Simulation summary

single N2 on free-standing 1L 1H-MoS2 (one molecule) with one Mo and all six of its S neighbours missing by RPBE-D3(0) on r2SCAN+rVV10 geometries (remark: r2SCAN+rVV10 missed its lab check on the few such cases measured; the molecule can also react with the sheet) → adsorption energy (in its physisorption well, negative if bound) -0.142 eV
atomic P on the Pd(111) surface, 1.7 P atoms/nm², most stable site by r2SCAN+rVV10 on rescaled rev-vdW-DF2 geometries (remark: the same calculation in rev-vdW-DF2 missed its lab check on pure metals) → adsorption energy (P taken from gaseous PH3 minus 3/2 H2, negative if exothermic) -2.06 eV